Simulation summary

We ran TASK on r2SCAN geometries on monoclinic β-Ga2O3 (C2/m) with 1.11% of the O atoms replaced by Cl (6.3×10²⁰ cm⁻³) (periodic array of neutral dopants, site beside 3 Ga (1 of them tetrahedral), at the undoped r2SCAN lattice, no spin-orbit coupling) (remark: the same calculation in HSE06 missed its lab check) and found that its theoretical change in Eg with doping (host-like valence edge to host-like conduction edge) is -0.022 eV.

We ran optB86b-vdW on a 5-layer stack of MoS2 in AbA CaC BcB AbA BaB stacking (site order: bottom to top, uppercase = anion) (remark: not checked against measurements) and found that its interlayer distance between the facing atomic planes of layers 1 and 2 from the bottom is 3.036 Å, its interlayer distance between the facing atomic planes of layers 2 and 3 from the bottom is 3.035 Å, its interlayer distance between the facing atomic planes of layers 3 and 4 from the bottom is 3.036 Å and its interlayer distance between the facing atomic planes of layers 4 and 5 from the bottom is 3.060 Å.

We ran PBE0-D3(BJ) on gaseous SnMe2(OMe)2 and found that its μ is 1.72 D, its highest occupied molecular orbital eigenvalue, ε_HOMO is -7.34 eV, its theoretical HOMO-LUMO energy gap is 6.80 eV, its zero-point vibrational energy is 406.3 kJ/mol, its standard entropy S° at 298 K is 476 J/(mol K) and its ω of the strongest IR band (harmonic) is 1120 cm^-1.

When interstitial C in Ni2Si (#62) (P_CH4 = P_H2 = 1 bar, solid solution only, compounds not considered) is calculated with DFT (r2SCAN) (remark: not checked against measurements), the log10 of the carbon solubility (atoms per host atom) at 100 °C is -46.2, the log10 of the carbon solubility (atoms per host atom) at 400 °C is -23.5 and the log10 of the carbon solubility (atoms per host atom) at 800 °C is -12.8.

We ran G0W0 from r2SCAN + r2SCAN relaxation energies on Cl on F's site in rutile MgF2 (P42/mnm) (remark: the host's gap may be too narrow; not converged with the cell's size; not checked against measurements) and found that its transition level ε(1+/0) measured from the VBM is 2.85 eV.

When a Zn atom (bonded to 5 O; to 4 O without the defect; 3.08 Å from the defect) at interstitial H (charge -1; as a hydroxyl; nearest metals In at 2.6 Å, In at 2.7 Å, In at 2.8 Å, In at 2.8 Å and Zn at 3.1 Å) in In-Ga-Zn oxide (amorphous, 4:2:3 metal atomic ratio) is calculated with HSE06 on r2SCAN geometries (remark: such values missed their lab check; a learned potential made the glass; it may ionize in a larger cell; metals trap two of the electrons, and in HSE06 such forms are almost never as stable as charge +1; includes a lasting rearrangement of the glass; the sign means little, as η is near 1), the electric quadrupole interaction constant C_Q(⁶⁷Zn) is -14.5 MHz.

We ran rev-vdW-DF2 on *SiH2N(CH3)2 → *SiHN(CH3)2 + *H over Mo(111) and found that its Si-H bond length in the transition state (breaking bond) is 1.88 Å, its ν_imag of the transition state (magnitude, slab frozen) is 554 cm^-1, its transition-state net Bader charge of the adsorbate is -0.75 e and its zero-point energy contribution to the forward activation barrier is -0.06 eV.

When N_S in free-standing puckered monolayer SnS is calculated with rev-vdW-DF2 (remark: such values missed their lab check), the transition level ε(1+/0) measured from the VBM is 0.01 eV, the transition level ε(1+/0) measured down from the CBM is 1.49 eV, the vacuum-referenced (+1/0) charge transition level is -4.78 eV, the transition level ε(0/1−) measured from the VBM is 0.39 eV, the transition level ε(0/1−) measured down from the CBM is 1.11 eV and the vacuum-referenced (0/-1) charge transition level is -4.40 eV.

When Co on Si's site in 4H-SiC (P63mc) (4H polytype, charge -1, spin 2, on the hexagonal site of Si, about Cs symmetry, nucleus: C with 3 Si at 1.84 to 1.85 Å and 1 Co at 2.00 Å, 2.0 Å from the atom with the most spin) is calculated with hybrid DFT (HSE06) (remark: the ground state is unsure), the ¹³C hyperfine tensor eigenvalue with the smallest absolute value is 5.71 MHz, the A(¹³C) principal value (second largest in magnitude) is 6.56 MHz, the largest-magnitude principal component of the carbon-13 HFC tensor is 16.9 MHz and the core-polarization contribution to the ¹³C isotropic hyperfine coupling constant is -3.75 MHz.

We ran DFT (r2SCAN) on interstitial O2 in amorphous In-Zn-O (In:Zn = 1:5) (mean over positions adjacent to cavities, electron chemical potential at the CBM, measured from O2 gas) (remark: a learned potential made the glass; not checked against measurements, and a related check on crystals missed; without dispersion; the sites that gave a value needn't be typical) and found that its formation energy in charge state 0 is 1.01 eV.

When the etch step (*O)2SiF2 + CH3F(g) → (*O)SiF3 + *OCH3 (CH3F breaking the Si-O back bond) on F/SiO2(0001) (α-quartz, F coverage 9.7 nm⁻²) (lateral cell size: 1.44 nm²) is calculated with transition-state theory on RPBE//r2SCAN+rVV10 (remark: r2SCAN+rVV10 missed its lab check on barriers), the log10 of the elementary-step rate per free surface site in s⁻¹ from the gas at p = 1 Torr and T = 25 °C is -55.5, the log10 of the elementary-step rate per free surface site in s⁻¹ from the gas at p = 1 Torr and T = 250 °C is -31.1 and the log10 of the elementary-step rate per free surface site in s⁻¹ from the gas at p = 1 Torr and T = 600 °C is -17.9.

When the RuO4 adsorbate on Ru(10-11) is calculated with detailed balance with unit sticking on rev-vdW-DF2 (remark: this method missed its lab check on binding energies; some starts fell apart, so it may be short-lived), the base-10 logarithm of the desorption rate constant in s⁻¹ at 200 °C is -48.8, the base-10 logarithm of the desorption rate constant in s⁻¹ at 300 °C is -37.4 and the base-10 logarithm of the desorption rate constant in s⁻¹ at 400 °C is -29.4.

When a substitutional Sb impurity at the N site in β-Si3N4 (N site (3 × Si, 1.73–1.74 Å), q = 0) is calculated with DFT (r2SCAN) (remark: leaves out electrons in basins with no nucleus), the q_Bader(Si) averaged over 2 atoms 2.1 Å from the defect center is 2.40 e, the Bader atomic charge at a single Si site (distance to defect centre: 2.2 Å) is 2.64 e, the q_Bader(N) averaged over 4 atoms 2.9 Å from the defect center is -2.30 e, the q_Bader(N) averaged over 2 atoms 3.1 Å from the defect center is -2.31 e, the Bader atomic charge at a single Si site (distance to defect centre: 3.1 Å) is 3.06 e and the Bader atomic charge at a single N site (distance to defect centre: 3.2 Å) is -2.33 e.

We ran ωB97M-V/SMD//B3LYP-D4 with 12 explicit outer waters on [TiO(C2H5NO2)(H2O)4]²⁺(aq) ⇌ [Ti(C2H5NO2)(OH)3(H2O)2]⁺(aq) + H⁺(aq) (ligand, in any protonation state: glycinate) (remark: this method missed its lab check; the method's mean absolute error on like measurements is 1.6 log units) and found that its pKa value at 25 °C is 3.2 and its standard Gibbs free energy of reaction at 25 °C is 18.3 kJ/mol.

We ran harmonic transition-state theory on optB88-vdW//rev-vdW-DF2 on the reaction Rh(CH2CHCHCH2)(Cp)* → Rh(Cp)* + CH2CHCHCH2* on Rh(111) (remark: the same calculation in rev-vdW-DF2 missed its lab check on barriers; DFT didn't follow the whole path) and found that its 200 °C forward rate constant, log10(k/s⁻¹) is 7.2, its 300 °C forward rate constant, log10(k/s⁻¹) is 8.2, its 400 °C forward rate constant, log10(k/s⁻¹) is 8.9, its log₁₀(k_−1/s⁻¹), reverse step, per site with θ = 1 for each reacting adsorbate, T = 300 °C is 2.8 and its log10 of the reactive sticking probability at 300 °C is 0.0.

We ran HSE06-D3(BJ)//r2SCAN+rVV10 on the reaction Cl* + H* → HCl(g) (recombinative desorption) at neighbouring atoms of two dimers in one row (Si-Cl and Si-H) on otherwise clean Si(001)-2×1, calculated in a cell of four dimers (1.18 nm² simulation cell) (remark: r2SCAN+rVV10 missed its lab check on barriers; no saddle was found) and found that its activation energy is 2.67 eV.

We ran LAK on r2SCAN geometries on an O atom (bonded to 2 In and 1 Zn; 3.43 Å from the defect) at an O vacancy holding one H (charge +1; as H on metal; the missing O was bonded to 3 In and 1 Ga; nearest metals Ga at 1.9 Å, In at 2.3 Å, In at 2.4 Å, In at 2.5 Å and In at 3.0 Å) in InGaZnO4 in a low-density amorphous state at 5.53 g/cm³ (remark: such values missed their lab check; a learned potential made the glass) and found that its ¹⁷O QCC (C_Q) is 4.10 MHz.

We ran r2SCAN+rVV10 on Cu grown pseudomorphically on Ag(111) (remark: this method missed its lab check on wetting) and found that its incremental formation energy per atom of layer 1 vs. unstrained bulk metal (negative values indicate wetting) is 0.58 eV, its differential formation energy per atom of monolayer 2 (reference: unstrained bulk metal) is 0.22 eV, its differential formation energy per atom of monolayer 3 (reference: unstrained bulk metal) is 0.23 eV, its excess surface energy of the monolayer-covered substrate over the bare substrate, bulk-metal reference is 1.29 J m⁻², its energy released per atom on forming the first monolayer from free gas-phase atoms (positive if exothermic) is 3.56 eV and its first-monolayer subsurface energy relative to the surface overlayer, per atom (negative if burial is favoured) is -0.26 eV.

We ran HSE06 on r2SCAN geometries on In2O3 (Ia-3) with W on 3.12% of the In sites (9.5×10²⁰ cm⁻³) (periodic array of neutral dopants, site beside 6 O, at the undoped r2SCAN lattice, site symmetry 2, no spin-orbit coupling) (remark: not checked against measurements; another form is close in energy, and other methods may prefer it) and found that its electron–dopant scattering potential (rms matrix element × cell volume) for states 0.62 Å⁻¹ apart and 1.21 eV from the band edge is 39 eV Å³.

We ran r2SCAN ΔSCF on r2SCAN+rVV10 geometries on a surface F atom (bonded to Al; accepting an H bond from S; 0.3 Å above the adsorbate-free surface's top heavy atom) beside intact adsorbed H2S on amorphous Al2O3 bearing 7.2 fluorine atoms per square nanometer (adsorbed at a surface density of 0.90 × 10¹⁴ per cm²) (remark: its lab check passed, but had no case like this; one small patch, and a learned potential made the glass; the surface is metastable, as it has a lower form; a bond of the surface opens) and found that its F 1s core-electron binding energy (CEBE) from the adsorbate-free substrate's vacuum level on a scale anchored to one measured line is 691.37 eV.

When an O atom (neighbours In at 2.06 Å (which has 4 O), In at 2.06 Å (4 O), In at 2.39 Å (6 O); 3.32 Å from the defect) at interstitial H (charge -1; as H on metal; nearest metals Ga at 1.8 Å, In at 1.8 Å, In at 2.9 Å, Ga at 3.0 Å and Ga at 3.3 Å) in amorphous In-Ga oxide (In:Ga = 2:1) is calculated with HSE06 ΔSCF on r2SCAN geometries (remark: not checked against measurements; a learned potential made the glass; usually not the lowest form at this charge; without the cell's charged background, about 0.2 eV higher per unit of positive charge), the O 1s core-level binding energy shift relative to the O average in the defect-free film is -0.52 eV.

We ran DFT (r2SCAN) on an O atom (bonded to 2 Ga and 1 Zn; to 1 In and 2 Ga without the defect; 1.82 Å from the defect) at interstitial H (charge +1; as a hydroxyl; nearest metals In at 2.5 Å, Ga at 2.7 Å, In at 2.7 Å, In at 2.9 Å and Ga at 2.9 Å) in In-Ga-Zn oxide (amorphous, 2:1:2 metal atomic ratio) (remark: such values missed their lab check; a learned potential made the glass) and found that its ¹⁷O QCC (C_Q) is 2.42 MHz and its asymmetry parameter of the nuclear quadrupole interaction is 0.68.

When the surface reaction NO(ads) → N(ads) + O(ads) on Ni(111) is calculated with rev-vdW-DF2 (remark: not checked against measurements), the reaction energy at infinite separation of the adsorbed species is -1.03 eV.

We ran PBEsol ΔSCF on r2SCAN+rVV10 geometries on a surface Hf atom (bonded to 7 O; 1.6 Å below the adsorbate-free surface's top heavy atom) beside intact adsorbed NMe3 on HfO2(-111) (monoclinic, hydroxylated, 2.3 terminal OH nm⁻² + 2.3 bridging OH nm⁻²) (adsorbed at a surface density of 0.76 × 10¹⁴ per cm²) (remark: its lab check passed, but had no case like this; its calibration, in a metal, may not carry over; less sure for a transition metal in a compound) and found that its Hf 4f7/2 core-electron binding energy (CEBE) from the adsorbate-free substrate's vacuum level on a scale anchored to one measured line is 21.26 eV.